Simulation summary

1. low-temperature orthorhombic lanthanum cuprate, neutral missing O atom (v_O): r2SCAN meta-GGA change in total cell magnetization due to one vacancy 0.00 Bohr magnetons
2. chalcopyrite silver aluminum selenide, Te at an interstitial site (Te_i): the study of a defect in DD-RSH-CAM (with r2SCAN's lattice and size correction) donor ionisation energy E_C − E_D calculated with DD-RSH-CAM 1.88 eV, E_A − E_VBM of the defect (DD-RSH-CAM) 2.84 eV, min(E_T − E_V, E_C − E_T) for the deepest defect level in DD-RSH-CAM 1.09 eV
3. Nb3Te2 (space group C2/m): r2SCAN+rVV10 average volume per atom 20.9 Å³/atom
4. magnesite (magnesium carbonate) (space group R-3c, rhombohedral), (10-14) slab: HSE06, as a correction to r2SCAN+rVV10 HSE06 ionization potential 8.52 eV, depth of the HSE06 conduction band minimum below the vacuum level 1.34 eV
5. NiW2B2 (space group Immm, orthorhombic), (010) slab: learned potential, on a structure that it relaxed and DFT didn't oxygen adsorption energy predicted by a machine-learning interatomic potential on a structure optimised by the potential rather than by DFT -0.713 eV
6. Al10ZnO16 (space group R3m, rhombohedral), neutral missing O atom (v_O): r2SCAN meta-GGA change in total cell magnetization due to one vacancy 0.00 Bohr magnetons
7. Ti5Fe3 (space group Im-3m): r2SCAN meta-GGA average energy of a set of vacancies 1.29 eV
8. Sr2AgCd (space group Amm2): r2SCAN meta-GGA density 4.87 g/cm3, energy above the lowest-energy combination of other phases 17 meV atom⁻¹, crystal binding energy relative to isolated atoms 2.18 eV/atom, N(E_F) 0.69 per eV per atom
9. Mn9Zn3O16 (space group P-4m2, tetragonal), (001) slab: r2SCAN meta-GGA surface formation energy 0.85 J m-2
10. BaSr2As2O8 (space group R-3m, rhombohedral): HSE06 hybrid DFT computed minimum direct band gap 6.20 eV, computed band gap including spin-orbit coupling 6.13 eV, density 5.19 g/cm3, energy above the lowest-energy combination of other phases 11 meV atom⁻¹
11. ordered Ge0.125Si0.875O2 (space group P3121, trigonal), Li at an interstitial site (Li_i): r2SCAN, against HSE06's band edges donor ionization energy 2.65 eV, deepest defect level measured from the nearest band edge 2.65 eV
12. PtLa3Ge3 (space group Imm2, orthorhombic), (001) slab: r2SCAN meta-GGA CH4 adsorption energy ΔE_ads in the molecular state from r2SCAN -0.14 eV
13. Sn5S6 (space group C2/m, monoclinic): HSE06+D3 net magnetization 0.00 μ_B/atom
14. Cu15MnLa16Sb32 (space group I-42m, tetragonal): r2SCAN+rVV10 formation energy -0.85 eV/atom
15. barium zincate (space group P3121, trigonal), neutral missing O atom (v_O): HSE06 hybrid DFT change in total cell magnetization due to one vacancy 0.00 Bohr magnetons
16. mercury(II) tellurite (space group P-1, triclinic): r2SCANh computed minimum direct band gap 3.68 eV, density 7.90 g/cm3, energy above the lowest-energy combination of other phases 15 meV atom⁻¹ [expt.: HgTeO3 (phase not stated): density = 7.66 g/cm³]
17. Ca3PdGe3 (space group C2/m): r2SCAN meta-GGA density 4.67 g/cm3, energy above the lowest-energy combination of other phases -8 meV atom⁻¹, crystal binding energy relative to isolated atoms 3.94 eV/atom, N(E_F) 0.29 per eV per atom
18. Pb6Se5 (space group C2/m), (10-1) surface: r2SCAN meta-GGA CO2 adsorption energy ΔE_ads in the molecular state from r2SCAN -0.17 eV
19. Cu3Nb2O8 (space group P-1), (001) surface: r2SCAN+rVV10 surface formation energy 0.97 J m-2
20. TiCr3Li2O8 (space group R-3m, rhombohedral): r2SCAN+U bulk modulus 144 GPa
21. ZnNi4Ca (space group P-6m2, hexagonal): r2SCAN meta-GGA formation energy -0.17 eV/atom
22. GaFeMn4 (space group C2/m, monoclinic), (201) slab: r2SCAN meta-GGA surface formation energy 1.83 J m-2
23. tin dioxide (space group P3221, trigonal): r2SCAN meta-GGA net magnetization 0.00 μ_B/atom
24. Zn24CuCa7O32 (space group P1, triclinic): B3LYP (remark: the magnetic order is undecided) highest magnetic moment on any atom 0.70 Bohr magnetons, saturation magnetisation μ_0M_s 0.01 T
25. stannite CdAg2GeSe4 (space group I-42m, tetragonal): r2SCAN+rVV10, averaged at 300 K direction-averaged hole mass 0.71 m_e
26. La32PN31 (space group P4mm, tetragonal): r2SCANh computed energy gap 0.85 eV
27. Sn3BaO4 (space group P-3m1, trigonal): r2SCAN meta-GGA elastic shear modulus 8 GPa, elastic modulus (E) 20 GPa
28. Be8OsMg7Si16P32 (space group P1, triclinic): r2SCAN meta-GGA net magnetization 0.00 μ_B/atom
29. PdCoV6 (space group Pm-3, cubic), (111) slab: r2SCAN meta-GGA WF 3.96 eV
30. ScY2N3 (space group P-3m1, trigonal): r2SCAN meta-GGA elongation of the crystal's equilibrium form 1, particle flatness (Wulff model) 1.001, Wulff area fraction of the main facet family 100 %, weighted surface energy γ̄ (Wulff shape) 1.13 J m-2, E_f of a 5 nm nanoparticle -1.839 eV/atom, sphericity of the Wulff shape 0.81
31. Ta2Sc2C3 (space group C2/m, monoclinic), (001) slab: r2SCAN meta-GGA WF 3.74 eV
32. Y3GaTe2 (space group Immm): r2SCAN+rVV10 net magnetization 0.00 μ_B/atom